Simulation summary

compound & symmetry & system & theory & remark & result \\
\hline
(1 0 1) Ag1 In4 Rh5 surface & #123 & 6.2 Å slab & HSE06 & doubtful: it includes the strain energy of another functional's geometry & surface formation energy 1.88 J/m^2 \\
Cs1 F8 Re1 & #129 & Rb atom occupying a Cs lattice site (Rb_Cs), 1-in-4 replacement & r²SCAN & - & ΔE_sub 0.16 eV \\
Ni12 Re2 W1 & #87 & - & PBEsol & - & S-wave velocity of the polycrystalline material 3.135 km s⁻¹; Debye temperature Θ_D from the average sound velocity 467.0 K \\
C1 Si5 & #10 & neutral vacant Si site (Va_Si) (site 5 of 5), 48-atom simulation cell, Si-rich chemical potentials & PBEsol & - & ΔE_f 0.93 eV \\
(1 0 0) Ge2 Pd1 Y2 surface & #127 & 13.5 Å slab & MS-B86bl & - & electron work function 3.05 eV \\
BiSO & I4/mmm & - & r²SCAN & - & calculated minimum direct band gap 1.197 eV \\
Pt1 Ta2 & #139 & - & vdW-DF-C09 & - & density of states N(E) averaged over approximately E_F ± 0.2 eV 0.961 states/eV per atom; Fermi-surface average of v_F 3.921 10⁵ m/s \\
(10-10) La3 Ni1 Sn1 surface & #194 & 19.2 Å slab & HISS & - & electron work function 3.00 eV \\
Cu1 In1 Se1 Sn1 Te3 & #1 & - & revM06 & - & calculated electronic band gap 2.61 eV \\
Ge4 Nb3 Ni4 W1 & #6 & - & SevenNet-0 (machine-learned potential) & - & formation enthalpy -0.42 eV atom⁻¹ \\
Ni2 Sn1 Y5 & #69 & neutral vacant Sn site (Va_Sn), 32-atom supercell & HSE06 & - & density of states N(E) averaged over approximately E_F ± 0.4 eV 0.794 states/eV per atom \\
Al1 In1 S1 Se1 & #62 & - & HSE06 & - & m_h* (harmonic average over directions) 0.391 m₀ \\
S8 V1 Zr3 & #166 & sheet, number of layers: 1 & HSE06+D3(BJ) & doubtful & conduction band minimum below the vacuum level 5.72 eV \\
C2 N2 Nb3 Ti1 & #160 & neutral vacant N site (Va_N) (next to 3 Nb and 3 Ti), 32-atom supercell, referenced to the pure elements & LDA & doubtful: it includes the strain energy of another functional's geometry & ΔE_f 2.32 eV \\
La2Pd6Zn & P-3m1 & (10-10) surface, 9.9 Å film & r²SCAN & doubtful & electron work function 3.21 eV \\
MgZrPdIn & F-43m & - & PBEsol & - & volume per atom 18.9 A^3/atom \\
stannite Cu2HgSiTe4 & #121 & Nb atom occupying a Cu lattice site (Nb_Cu), 1-in-8 replacement & r²SCAN & doubtful: the moment doesn't fit the electron count, so bands are partly filled on this k-mesh & total spin magnetic moment of the cell 0.537 μB; maximum spin magnetic moment on a single atom 0.673 μB \\
Co3 Ni1 Pt3 & #160 & - & EAM (force field) & - & bulk modulus 208 GPa \\
Ba2Pd3In & R-3m & neutral Pd vacancy, 24-atom cell, from the pure elements & PBEsol & - & ΔE_f 1.37 eV \\
(1 0 0) Ga8 Sn1 surface & #139 & 8.7 Å slab & PBEsol & - & mean nearest-neighbour distance 2.715 Å; extent of the slab's atomic coordinates along the surface normal 7.067 Å; shortest interatomic distance 2.649 Å \\
TaIrCu4 & F-43m & - & HSE06 & - & volume per atom 12.7 A^3/atom \\
CsClF & I4/mmm & (110) surface, 12.0 Å film & r2SCAN+SOC & - & conduction band minimum below the vacuum level 2.67 eV \\
Ge2 N1 Sc2 V2 & #139 & - & r²SCAN & - & a 3.904 Å; cell parameter along the c axis 13.98 Å \\
(1 0 1) Cr2 Rh3 Zn1 surface & #123 & 5.7 Å slab & PBEsol & - & density of states N(E) averaged over approximately E_F ± 0.2 eV 1.340 states/eV per atom; spin polarisation of the electronic states near the Fermi level 53.14 %; maximum spin magnetic moment on a single atom 3.161 μB \\